[harmonic transition-state theory on rev-vdW-DF2] reaction SiHC(CH3)(NCH3)2* → Me-amd* + SiH* on Ni/Si-terminated NiSi(010) (axes b < a < c), Me-amd: N,N'-dimethylacetamidinate (remark: this method missed its lab check on barriers): log10 of the forward rate constant in s⁻¹ (200 °C) = 9.6, log10 of the forward rate constant in s⁻¹ (300 °C) = 10.3, log10 of the forward rate constant in s⁻¹ (400 °C) = 10.7, log10 of the backward rate constant in s⁻¹ (300 °C, per site at unit coverages) = 1.1
[harmonic transition-state theory on RPBE//rev-vdW-DF2] surface reaction cyclo[CH(SiCl2)CHCHCHCH]* → (Cp)* + SiCl2* over the (110) surface of tetragonal MoSi2, Mo/Si-terminated: log10 of the forward rate constant in s⁻¹ (200 °C) = 6.9, log10 of the forward rate constant in s⁻¹ (300 °C) = 8.3, log10 of the forward rate constant in s⁻¹ (400 °C) = 9.4, log10 of the backward rate constant in s⁻¹ (300 °C, per site at unit coverages) = 11.5
[harmonic transition-state theory on r2SCAN+rVV10//rev-vdW-DF2] reaction Ru(dmpd)2* → Ru(CH3C(CH)CHC(CH2)CH3)(dmpd)* + H* on Ru(10-15) precovered with 1.2 dmpd per nm², 1.69 nm² cell, dmpd: 2,4-dimethylpentadienyl (remark: the same calculation in rev-vdW-DF2 missed its lab check on clean surfaces' barriers; an adsorbed state may be short-lived; may be too fast, as any rise to the separated fragments isn't counted): log10 of the forward rate constant in s⁻¹ (200 °C) = 11.1, log10 of the forward rate constant in s⁻¹ (300 °C) = 11.5, log10 of the forward rate constant in s⁻¹ (400 °C) = 11.7
[harmonic transition-state theory on rev-vdW-DF2] Al–ligand bond cleavage in adsorbed Al(CH3CH(CH2)CH3)3Cl yielding surface-bound Al(CH3CH(CH2)CH3)2Cl and CH3CH(CH2)CH3 fragments on Al-terminated NiAl(100) (remark: this method missed its lab check on barriers): log10 of the forward rate constant in s⁻¹ (200 °C) = 9.5, log10 of the forward rate constant in s⁻¹ (300 °C) = 10.1, log10 of the forward rate constant in s⁻¹ (400 °C) = 10.6, log10 of the backward rate constant in s⁻¹ (300 °C, per site at unit coverages) = -0.4
[harmonic transition-state theory on optB88-vdW//rev-vdW-DF2] reaction Rh(EtCp)(CO)2* → Rh(EtCp)(CO)* + CO* on Rh(111) precovered with 7.6 CO per nm², 1.57 nm² cell (remark: the same calculation in rev-vdW-DF2 missed its lab check on clean surfaces' barriers; may be too fast, as any rise to the separated fragments isn't counted): log10 of the forward rate constant in s⁻¹ (200 °C) = 12.0, log10 of the forward rate constant in s⁻¹ (300 °C) = 12.1, log10 of the forward rate constant in s⁻¹ (400 °C) = 12.2
[harmonic transition-state theory on optB88-vdW//rev-vdW-DF2] bond scission of adsorbed SiH3SiHSiH3 that gives SiH3SiH* and SiH3* on the Si-terminated (110) surface of Mo5Si3 (remark: the same calculation in rev-vdW-DF2 missed its lab check on barriers): log10 of the forward rate constant in s⁻¹ (200 °C) = 8.4, log10 of the forward rate constant in s⁻¹ (300 °C) = 9.1, log10 of the forward rate constant in s⁻¹ (400 °C) = 9.7, log10 of the backward rate constant in s⁻¹ (300 °C, per site at unit coverages) = 1.9
[harmonic transition-state theory on RPBE//rev-vdW-DF2] the reaction Ir(cyclo[C(CH2)CHCHCHCH])* → Ir* + cyclo[C(CH2)CHCHCHCH]* on Ir(211) precovered with 3.7 O per nm², 1.09 nm² cell (remark: the barrier may be far too high, as the path may not begin at the reactant's lowest pose; the layer rearranges into a higher form than its reference, and a lower one may exist; DFT didn't follow the whole path): log10 of the forward rate constant in s⁻¹ (200 °C) = -10.0, log10 of the forward rate constant in s⁻¹ (300 °C) = -6.1, log10 of the forward rate constant in s⁻¹ (400 °C) = -3.4, log10 of the backward rate constant in s⁻¹ (300 °C, per site at unit coverages) = 2.5
[harmonic transition-state theory on rev-vdW-DF2] reaction Mo(CH2CHCH2)Cp(CO)2* + O* → Mo(CH2CHCH2)Cp(CO)* + CO2* on Mo(110) precovered with 9.1 O per nm², 1.75 nm² cell (remark: this method missed its lab check on clean surfaces' barriers; the barrier may be too high, as the path starts above the reactants' lowest state; a lower path, on which other bonds change too, may exist; no saddle, and the path may rise further; may be too fast, as any rise to the separated fragments isn't counted): log10 of the forward rate constant in s⁻¹ (200 °C, per site at unit coverages) = -6.2, log10 of the forward rate constant in s⁻¹ (300 °C, per site at unit coverages) = -2.8, log10 of the forward rate constant in s⁻¹ (400 °C, per site at unit coverages) = -0.4
[harmonic transition-state theory on RPBE//rev-vdW-DF2] reaction Al(CH3)2Cl* → Al(CH3)2* + Cl* on Al-terminated θ-CuAl2(001) precovered with 1.1 iPr-amd per nm², 1.83 nm² cell, iPr-amd: N,N'-diisopropylacetamidinate (remark: may be too fast, as any rise to the separated fragments isn't counted): log10 of the forward rate constant in s⁻¹ (200 °C) = 10.5, log10 of the forward rate constant in s⁻¹ (300 °C) = 10.9, log10 of the forward rate constant in s⁻¹ (400 °C) = 11.2, log10 of the reaction probability per collision from the gas (300 °C, if the layer doesn't block it) = -5.6
[harmonic transition-state theory on RPBE//rev-vdW-DF2] the reaction Al(CH3)ClF* → Al(CH3)F* + Cl* on Al-terminated D023-ZrAl3(110): log10 of the forward rate constant in s⁻¹ (200 °C) = 11.5, log10 of the forward rate constant in s⁻¹ (300 °C) = 11.7, log10 of the forward rate constant in s⁻¹ (400 °C) = 11.9, log10 of the backward rate constant in s⁻¹ (300 °C, per site at unit coverages) = 11.2, log10 of the reaction probability per collision from the gas (300 °C) = 0.0
[harmonic transition-state theory on rev-vdW-DF2] reaction Al(CH3)3* → Al(CH3)2* + CH3* on Al-terminated RuAl(100) precovered with 2.5 (EtCp) per nm², 1.61 nm² cell (remark: this method missed its lab check on clean surfaces' barriers; the barrier may be far too high, as the path may not begin at the reactant's lowest pose; the saddle has no imaginary mode on a rigid slab; the layer rearranges into a higher form than its reference, and a lower one may exist; the search may have missed a lower arrangement of the layer): log10 of the forward rate constant in s⁻¹ (200 °C) = 1.2, log10 of the forward rate constant in s⁻¹ (300 °C) = 2.8, log10 of the forward rate constant in s⁻¹ (400 °C) = 3.8